First-principles data

## L12 PtAu3, (211) surface
r²SCAN results
work function: 5.30 eV

## Li5SbTe (P4/mmm)
r2SCAN+rVV10 results
energy of formation: -0.89 eV/atom

## Al3SbTe3 (Pmn2_1)
HSE results
theoretical least direct gap: 2.01 eV
theoretical band gap with spin-orbit coupling: 1.50 eV

## scandium titanium germanide (ScTiGe) (P4/nmm), (001) surface
GGA-PBEsol results
work function: 3.16 eV

## cadmium gallium phosphide (Cd7GaP16) (P1)
r2SCANh results
theoretical band gap: 1.32 eV

## Na3O(OH) (Pnma), (101) surface
r²SCAN results
surface energy: 0.49 J/m2

## ordered InAs0.25P0.75 (P-43m), (331) surface
r2SCAN+rVV10 results
remark: may be polar
surface energy: 0.98 J/m2

## ZrSn2O6 (P-31m)
r²SCAN results
energy of formation: -2.39 eV/atom

## Mn17O4(AsO6)2(AsO4)4 (P-1)
r2SCAN+U results
volume: 11.9 Å³/atom

## yttrium scandium aluminum nitride (Y7Sc4AlN12) (Cm)
HSEsol results
density: 5.37 g/cm³
energy above competing phases: 134 meV/atom

## Tb2Ni2O7 (Fd-3m), (211) surface, no spin
r²SCAN results
surface energy: 1.57 J/m2

## copper cobalt oxide (CuCo2O3) (Immm)
r²SCAN results
largest atomic moment: 2.49 μB
magnetisation: 0.00 T
size of the spin polarisation at Fermi level: 0.00 %
lead of parallel spins over the best other order: -20 meV per magnetic atom

## Cu3Sn (Cmcm), (001) surface
r²SCAN results
surface energy: 1.01 J/m2

## Hf-Pt-Sn compound HfPtSn (F-43m)
r²SCAN results
density: 12.80 g/cm³
energy above competing phases: -231 meV/atom
cohesive energy: 6.19 eV/atom

## LiGdHg4Cd6Te6Se6 (P1)
r2SCAN+rVV10 results
energy of formation: -0.59 eV/atom

## Gd12Al16Si3O48 (R3)
HSE results
theoretical band gap: 5.26 eV

## NaInB2N2 (P63/mmc)
r²SCAN results
net moment: 0.00 μB/atom

## Re3B4 (P63/mmc)
r²SCAN results
density: 14.45 g/cm³
energy above competing phases: 231 meV/atom
cohesive energy: 6.94 eV/atom
states at Fermi level: 0.43 per eV per atom

## GeSi11C12 (Pm)
r2SCAN+rVV10 results
bulk modulus: 227 GPa

## aluminum ruthenium oxide (AlRuO4) (P2_1/c)
r²SCAN results
net moment: 0.00 μB/atom

## TeO2F2 (P2_1/c)
the study of doping limits (r2SCAN+rVV10, against HSE06's band edges) results
n-type doping limit below the conduction-band bottom: 0.11 eV

## AuIn18Sb5S36 (Pm)
HSEsol results
net moment: 0.00 μB/atom

## sodium strontium oxide (Na2SrO2) (P-3m1)
r²SCAN results
remark: without LO-TO splitting
top optical phonon: 408 cm-1

## Ir-Sn compound IrSn4 (P3_121), non-spin-polarized
r²SCAN results
density: 9.49 g/cm³
cohesive energy: 4.20 eV/atom
states at Fermi level: 0.252 per eV per atom